Calculated properties

| formula | space group | theory | electronic density of states near the Fermi level (within about 0.2 eV) [states/eV per atom] | highest spin magnetic moment among all atomic sites [μB] | magnitude of the largest atomic orbital magnetic moment [μB] |
|---|---|---|---|---|---|
| Au2AlFeO4 | R-3m | PBEsol+SOC | 0.621 | 3.014 | 0.060 |